* Pt3Cs2Ge2Si2 (space group I222): HSE06 hybrid DFT calculated bandgap 0.00 eV
* WS2:Ta (N_Ta = 10^20.7 cm⁻³, T_growth = 400 °C, anion share = 0): r²SCAN (remark: an upper limit) log10 of the compensating charge concentration in cm⁻³ 12